Simulation summary

Task: estimate the r2SCAN result for GaAl2N3 in No. 71 ((010) biaxial strain, ε = -1.5%).
Answer: lattice parameter along the a axis 2.856 Å, unit-cell edge length b 4.158 Å, c-axis length 8.575 Å, mass per unit volume 5.404 g/cm^3, avg. NN distance r_NN 2.003 Å and shortest Ga–neighbor distance in the first coordination shell 2.057 Å

Task: estimate the r2SCAN result for KRuO3 in No. 11.
Answer: enthalpy of formation -1.35 eV atom⁻¹

Task: estimate the PBEsol result for LiScAuIn in No. 216 (remark: doubtful).
Answer: average high-frequency dielectric constant 21.19 and static refractive index n(0) averaged over directions 4.604

Task: estimate the SevenNet-0 (machine-learned potential) result for YLu3Sb2Te2 in No. 8.
Answer: cell volume per atom 28.4 Å³/atom

Q: What does HSE06 give for CuIn3P2Se2 in No. 115?
A: The calculated bandgap is 0.87 eV.

Q: What does HSEsol give for Y2Rh3Zn in No. 166?
A: The DOS within ~0.2 eV of E_F is 0.436 states/eV per atom.

Task: estimate the HSE06 result for NaYIn2Br6 in No. 146.
Answer: calculated bandgap 4.34 eV

Q: What does sX-LDA give for elpasolite Cs2NaInBr6?
A: The calculated minimum vertical band gap is 2.664 eV.